## (001)-oriented polar orthorhombic Hf$_{0.5}$Zr$_{0.5}$O$_2$ (space group Pca2_1) between short-circuited (110)-oriented tungsten electrodes, 8 cation planes thick, ordered alloy, bcc W strained to fit the film, abrupt single-domain model, polarization counted from cubic fluorite, with 1/2 N added for each outermost cation at its top interface, polarized toward the top interface
RPBE on r2SCAN+rVV10 geometries results
remark: not checked against measurements
out-of-plane electric field in the film (negative when opposite to the polarization): 1.3 MV/cm

## short-circuited thin-film capacitor of (001)-oriented P4mm BaTiO$_3$ contacted by the SrO planes of two SrRuO$_3$(001) electrodes, 17 cation planes thick, ending in TiO2, at -1% biaxial strain, cubic perovskite SrRuO3 strained to fit the film, abrupt single-domain model
r2SCAN+rVV10 results
remark: not checked against measurements; sensitive to spin; a band edge is near the Fermi level in r2SCAN+rVV10, so carriers may spill into the film
out-of-plane electric field in the film (negative when opposite to the polarization): -3.1 MV/cm

## a shorted capacitor of tetragonal (P4mm) PbTiO3 (001) between Pt(001) electrodes, 17 cation planes thick, ending in TiO2, fcc Pt strained to fit the film, abrupt single-domain model, with Hf in place of all the outermost cations at its top interface, polarized away from the top interface
LDA on r2SCAN+rVV10 geometries results
remark: not checked against measurements; a band edge may be pinned at the Fermi level
out-of-plane electric field in the film (negative when opposite to the polarization): -0.3 MV/cm

## (111)-oriented polar orthorhombic Hf$_{0.5}$Zr$_{0.5}$O$_2$ (space group Pca2_1) between short-circuited (0001)-oriented ruthenium electrodes, 6 cation planes thick, ordered alloy, hcp Ru strained to fit the film, abrupt single-domain model, polarization counted from cubic fluorite, with 1/4 O added for each outermost cation at its top interface, polarized toward the top interface
PBEsol on r2SCAN+rVV10 geometries results
remark: not checked against measurements
out-of-plane electric field in the film (negative when opposite to the polarization): 0.9 MV/cm

## short-circuited WN(0001)/ZrO$_2$(111)/WN(0001) capacitor with a polar Pca2_1 film and W-terminated electrodes, 6 cation planes thick, NiAs-type WN strained to fit the film, abrupt single-domain model, polarization counted from cubic fluorite
r2SCAN+rVV10 results
remark: not checked against measurements
out-of-plane electric field in the film (negative when opposite to the polarization): 4.1 MV/cm

## shorted capacitor of monoclinic (P21/c) Hf0.5Zr0.5O2 (001) between Ti-ended TiN(111) electrodes, 8 cation planes thick, ordered alloy, clamped to the polar phase's lattice, twofold axis a along the polar phase's long axis, rock-salt TiN strained to fit the film, abrupt single-domain model
r2SCAN+rVV10 results
remark: not checked against measurements
magnitude of the out-of-plane electric field in the film: 0.2 MV/cm

## parallel-plate capacitor of wurtzite-type Al$_{0.67}$Sc$_{0.33}$N(0001) with both Al(111) plates grounded, 12 cation planes thick, ordered alloy with zigzag chains of the rarer cation, fcc Al strained to fit the film, abrupt single-domain model
RPBE on r2SCAN+rVV10 geometries results
remark: not checked against measurements; an electrode reconstructed
out-of-plane electric field in the film (negative when opposite to the polarization): 0.7 MV/cm

## (001)-oriented polar orthorhombic Hf$_{0.5}$Zr$_{0.5}$O$_2$ (space group Pca2_1) between short-circuited (110)-oriented molybdenum electrodes, 8 cation planes thick, ordered alloy, bcc Mo strained to fit the film, abrupt single-domain model, polarization counted from cubic fluorite, with 1/6 O added for each outermost cation at its top interface, polarized away from the top interface
RPBE on r2SCAN+rVV10 geometries results
remark: not checked against measurements
out-of-plane electric field in the film (negative when opposite to the polarization): 0.4 MV/cm

## a shorted capacitor of wurtzite Al0.67Sc0.33N (0001) between C-ended TaC(111) electrodes, 8 cation planes thick, ordered alloy with zigzag chains of the rarer cation, rock-salt TaC strained to fit the film, abrupt single-domain model
PBEsol on r2SCAN+rVV10 geometries results
remark: not checked against measurements
out-of-plane electric field in the film (negative when opposite to the polarization): 2.1 MV/cm

## T-phase (P4mm) BaTiO$_3$ (001) layer between two grounded Rh (001) contacts, 17 cation planes thick, ending in BaO, fcc Rh strained to fit the film, abrupt single-domain model
TASK on r2SCAN+rVV10 geometries results
remark: not checked against measurements
out-of-plane electric field in the film (negative when opposite to the polarization): 1.1 MV/cm

## a shorted capacitor of wurtzite Al0.67Sc0.33N (0001) between N-ended NbN(111) electrodes, 8 cation planes thick, ordered alloy with zigzag chains of the rarer cation, rock-salt NbN strained to fit the film, abrupt single-domain model
r2SCAN+rVV10 results
remark: not checked against measurements; the electrode is strained by up to 5.0%; an electrode reconstructed
out-of-plane electric field in the film (negative when opposite to the polarization): -0.6 MV/cm

## parallel-plate capacitor of wurtzite-type GaN(0001) with both Cr(110) plates grounded, 8 cation planes thick, bcc Cr strained to fit the film, single domain
r2SCAN+rVV10 results
remark: not checked against measurements; an interface reacted; sensitive to spin; carriers spilled into the film in r2SCAN+rVV10, so barriers and fields reflect a pinned band edge, not the interface
out-of-plane electric field in the film (negative when opposite to the polarization): 8.4 MV/cm